r2SCAN ΔSCF on r2SCAN+rVV10 geometries gives a surface O atom (bonded to Si, and to Hf of the adsorbate; 0.3 Å below the adsorbate-free surface's top heavy atom) beside the adsorbed product of the step Hf-O-H* + Sn(NMe2)4 → Hf-O-Sn(NMe2)3* + HNMe2 (earlier: HfCl4 binds at O-H and loses Cl as HCl, then H2O replaces the grafted group's Cl with OH, releasing HCl (three times)) on α-cristobalite SiO2(101) with 4.9 single silanols per nm² (coverage 0.61 per nm²) (remark: its lab check passed, but had no case like this; the product may have lower forms) a core-level O 1s binding energy (from the vacuum level of the adsorbate-free surface, calibrated to one measured line) of 536.73 eV, a core-level O 1s binding-energy shift (relative to the substrate's own line) of -1.24 eV, an initial-state part of the O 1s shift (relative to the substrate's own line) of -0.64 eV and a final-state (screening) part of the O 1s shift (relative to the substrate's own line) of -0.60 eV.
PBEsol ΔSCF on r2SCAN+rVV10 geometries predicts that a surface O atom (bonded to Hf, and to Hf of the adsorbate; accepting an H bond from O; level with the adsorbate-free surface's top heavy atom) beside the adsorbed product of the step O-H* + Hf(NEt2)4 → O-Hf(NEt2)3* + HNEt2 on hydroxylated monoclinic HfO2(-111), with 2.3 terminal OH and 2.3 bridging OH per nm² (coverage 0.76 per nm²) (remark: its lab check passed, but had no case like this; the product may have lower forms) has a core-level O 1s binding energy (from the vacuum level of the adsorbate-free surface, calibrated to one measured line) of 534.96 eV and a core-level O 1s binding-energy shift (relative to the substrate's own line) of -0.39 eV.
HSE06 ΔSCF on r2SCAN+rVV10 geometries gives a surface O atom (bonded to 2 Ti, and to Ti of the adsorbate; 1.0 Å below the adsorbate-free surface's top heavy atom) beside the adsorbed product of the step O-TiCl3* + H2O → O-TiCl2(OH)* + HCl (earlier: TiCl4 binds at O-H and loses Cl as HCl) on hydroxylated anatase TiO₂(001) surface (4.7 terminal OH/nm²) (surface coverage 0.78 nm⁻²) (remark: its lab check passed, but had no case like this; the real surface's full reconstruction is left out; the product may have lower forms) a core-level O 1s binding energy (from the vacuum level of the adsorbate-free surface, calibrated to one measured line) of 535.75 eV and a core-level O 1s binding-energy shift (relative to the substrate's own line) of 0.00 eV.
r2SCAN ΔSCF on r2SCAN+rVV10 geometries predicts that a surface O atom (bonded to 2 H and Al; donating an H bond to O; level with the adsorbate-free surface's top heavy atom) beside reacted HCOOH (split into CHO2 (on Al) and H (on O)) on a-Al₂O₃ (7.2 OH/nm²) (surface coverage 0.90 nm⁻²) (remark: one small patch, and a learned potential made the glass; the surface is metastable, as it has a lower form; other products may be lower) has a core-level O 1s binding energy (from the vacuum level of the adsorbate-free surface, calibrated to one measured line) of 539.62 eV, a core-level O 1s binding-energy shift (relative to the substrate's own line) of 3.58 eV, an initial-state part of the O 1s shift (relative to the substrate's own line) of 2.24 eV and a final-state (screening) part of the O 1s shift (relative to the substrate's own line) of 1.34 eV.
RPBE ΔSCF on r2SCAN+rVV10 geometries predicts that an O atom (bonded to H and C) of intact adsorbed acetic acid on bare Ru(0001) slab (surface coverage 0.99 nm⁻²) has a core-level O 1s binding energy (from the Fermi level, calibrated to one measured line) of 533.09 eV.
r2SCAN ΔSCF on r2SCAN+rVV10 geometries predicts that an O atom (in C5HF6O2; bonded to C, and to Zr of the surface; one of 2 alike) of reacted hexafluoroacetylacetone (enol) (split into C5HF6O2 (on Zr) and H (on O)) on surface-hydroxylated m-ZrO₂(1̄11) (4.5 OH_br/nm²) (surface coverage 0.75 nm⁻²) (remark: its lab check passed, but had no case like this; other products may be lower; less sure, as electrons probably drifted into a level that the hole pulls down) has a core-level O 1s binding energy (from the vacuum level of the adsorbate-free surface, calibrated to one measured line) of 536.98 eV, a core-level O 1s binding-energy shift (relative to the substrate's own line) of 2.32 eV and a final-state (screening) part of the O 1s shift (relative to the substrate's own line) of 0.76 eV.
PBEsol ΔSCF on r2SCAN geometries gives the mean line of the regular O atoms 3 to 5.5 Å from the metal in the monoclinic HfO2(010) in a stack of monoclinic HfO2(010) between TiN(001) electrodes (remark: one small model of the interface; the stack has a lower, rebuilt form; the oxide's binding energies are probably too high) a core-level O 1s binding energy (from the Fermi level, calibrated to one measured line) of 531.31 eV.
HSE06 ΔSCF on r2SCAN+rVV10 geometries gives an O atom (in Cl2MoO; bonded to Mo, and to Si of the surface) of reacted MoOCl4 (split into Cl2MoO (on Si) and 2 × Cl (on Si)) on bare Si(100), with buckled dimers (p(2×2)) (coverage 0.85 per nm²) (remark: its lab check passed, but had no case like this; other products may be lower; less sure, as electrons probably drifted into a level that the hole pulls down) a core-level O 1s binding energy (from the vacuum level of the adsorbate-free surface, calibrated to one measured line) of 536.30 eV.